{"formula": "TaNbC2", "sg": "C2/m", "xc": "GGA-PBE", "density of states within about 0.2 eV of the Fermi level [states/eV per atom]": 0.357}
{"formula": "intermetallic AuCuAl4", "sg": "I422", "xc": "PW91", "density of states within about 0.2 eV of the Fermi level [states/eV per atom]": 0.335}
{"formula": "Fe3AlB (iron aluminum boride)", "sg": "Pm-3m", "case": "cell parameters taken from Ti3AlB", "xc": "MS2", "density of states within about 0.2 eV of the Fermi level [states/eV per atom]": 1.138, "spin polarisation near the Fermi level [%]": -70.11, "largest spin moment on one atom [μB]": 2.556}
{"formula": "Co2MoVP4 (cobalt molybdenum vanadium phosphide)", "sg": "P-6m2", "case": "+1.5% strain applied along the [0001] axis", "xc": "LDA", "density of states within about 0.2 eV of the Fermi level [states/eV per atom]": 0.428, "energy relative to the unstrained cell [meV/atom]": 2.528, "uniaxial stress, positive in tension [GPa]": 4.558}
{"formula": "intermetallic AgIn", "sg": "P-6m2", "xc": "r²SCAN", "density of states within about 0.2 eV of the Fermi level [states/eV per atom]": 0.275, "mean Fermi velocity [10⁵ m/s]": 11.77}
{"formula": "β-LiAl", "sg": "Fd-3m", "case": "-1.5% biaxial strain in the (001) plane", "xc": "GGA-PBEsol", "density of states within about 0.2 eV of the Fermi level [states/eV per atom]": 0.179, "mean Fermi velocity [10⁵ m/s]": 5.503, "energy relative to the unstrained cell [meV/atom]": 1.647, "mean in-plane stress, positive in tension [GPa]": -1.166}
{"formula": "TiSnS4 (titanium tin sulfide)", "sg": "P2/m", "xc": "SCAN", "density of states within about 0.2 eV of the Fermi level [states/eV per atom]": 0.112}
{"formula": "As1 Pd1 Se1", "sg": "Immm", "xc": "r2SCAN+rVV10", "density of states within about 0.2 eV of the Fermi level [states/eV per atom]": 0.517}